We ran anisotropic Eliashberg theory in PBEsol on Ti3TlC (Pm-3m) and found that its anisotropic Eliashberg T_c is 0.0 K. When La2NiPt (Amm2) is calculated with anisotropic Eliashberg theory in PBEsol, the anisotropic Eliashberg T_c is 0.6 K. Experiment gives Mo3Re (phase not stated) a superconducting temperature of 10 K. When Mo3Re (Fm-3m) is calculated with anisotropic Eliashberg theory in PBEsol, the anisotropic Eliashberg T_c is 13.4 K. We ran anisotropic Eliashberg theory in PBEsol on LiZrRuSn (F-43m) and found that its anisotropic Eliashberg T_c is 7.1 K. When LiPd2H2 (P-3m1) is calculated with anisotropic Eliashberg theory in PBEsol, the anisotropic Eliashberg T_c is 0.0 K. We ran anisotropic Eliashberg theory in PBEsol on Nb6PbSb (Pm-3) and found that its anisotropic Eliashberg T_c is 11.5 K. When ZrMo3Tc4 (Im-3m) is calculated with anisotropic Eliashberg theory in PBEsol, the anisotropic Eliashberg T_c is 10.8 K. We ran anisotropic Eliashberg theory in PBEsol on NaGa2Ge2 (I4/mmm) and found that its anisotropic Eliashberg T_c is 2.9 K. We ran anisotropic Eliashberg theory in PBEsol on Ba3Au (R-3m) and found that its anisotropic Eliashberg T_c is 0.0 K. When Th2Pb (I4/mcm) is calculated with anisotropic Eliashberg theory in PBEsol, the anisotropic Eliashberg T_c is 0.0 K. We ran anisotropic Eliashberg theory in PBEsol on AuCdPb (F-43m) and found that its anisotropic Eliashberg T_c is 0.2 K. When LuGaI (P-3m1) is calculated with anisotropic Eliashberg theory in PBEsol, the anisotropic Eliashberg T_c is 0.0 K.